Simulation summary

compound; space group; system; functional; remark; result
CsKIn2Pb2; P4mm; +1.12% shear strain between [100] and [001]; DFT (PBEsol); -; lowest optical phonon frequency at Γ (imaginary shown as negative) 29.06 cm⁻¹
InB5P3Sb3; P3m1; -; DFT (PBEsol); -; lowest optical phonon frequency at Γ (imaginary shown as negative) 23.86 cm⁻¹
Hg3WN4; I-42m; -; PET-MAD-S 1.6 (machine-learned potential); -; lowest optical phonon frequency at Γ (imaginary shown as negative) 36.12 cm⁻¹
Mg3BN3; P4/mmm; started as P4/mmm; PET-OMat-S (machine-learned potential); -; "lowest optical phonon frequency at Γ (imaginary shown as negative) 149.2 cm⁻¹; mean κ_lat (T = 300 K) 13.80 W/(m·K); basal-plane (⊥ c) lattice thermal conductivity at T = 300 K 15.75 W/(m·K); phonon thermal conductivity along the c-axis at 300 K 9.909 W/(m·K); average lattice thermal conductivity of the isotopically pure crystal at 300 K 14.20 W/(m·K)"
tetragonal InAl₄P₃As₂; No. 119; using the InGa₄P₃As₂ cell parameters; DFT (PBEsol); -; lowest optical phonon frequency at Γ (imaginary shown as negative) 51.97 cm⁻¹
trigonal Ti₆N; No. 162; under biaxial strain of +1.5% in the (0001) plane; GFN1-xTB (tight binding); -; lowest optical phonon frequency at Γ (imaginary shown as negative) 166.8 cm⁻¹
monoclinic LiLa₂RuO₆; No. 12; -; SevenNet-l3i5 (machine-learned potential); not the ground state; lowest optical phonon frequency at Γ (imaginary shown as negative) 71.05 cm⁻¹
rhombohedral ZrV₂C₂; No. 166; -; MACE-MPA-0 (machine-learned potential); -; lowest optical phonon frequency at Γ (imaginary shown as negative) 138.7 cm⁻¹
trigonal InGaTe; No. 156; uniaxial strain ε = -2% along [0001]; PET-OMAD-S (machine-learned potential); -; lowest optical phonon frequency at Γ (imaginary shown as negative) 72.24 cm⁻¹
tetragonal LiHg₂AlSe₄; No. 82; +3% equibiaxial strain in (110), other strain components zero; r2SCAN meta-GGA; -; lowest optical phonon frequency at Γ (imaginary shown as negative) 27.72 cm⁻¹
AlGa3N3As; Cm; on the lattice of AlGa3N3P; r2SCAN meta-GGA; -; lowest optical phonon frequency at Γ (imaginary shown as negative) 79.48 cm⁻¹
orthorhombic Hf₂ZrTiSi₂; No. 42; -; PET-OMAD-S (machine-learned potential); -; lowest optical phonon frequency at Γ (imaginary shown as negative) 106.7 cm⁻¹
rhombohedral Nb₂V₃Al; No. 166; -; r2SCAN meta-GGA; -; lowest optical phonon frequency at Γ (imaginary shown as negative) 138.8 cm⁻¹
orthorhombic Nb₂CoSi₂; No. 71; -; MACE-MPA-0 (machine-learned potential); -; lowest optical phonon frequency at Γ (imaginary shown as negative) 116.5 cm⁻¹
tetragonal Be₂SnSiP₄; No. 82; under biaxial strain of +1% in the (001) plane; DFT (PBEsol); -; lowest optical phonon frequency at Γ (imaginary shown as negative) 128.7 cm⁻¹
triclinic Cu₂Hg₂In₂TeS₅; No. 1; -; r2SCAN meta-GGA; -; lowest optical phonon frequency at Γ (imaginary shown as negative) 30.17 cm⁻¹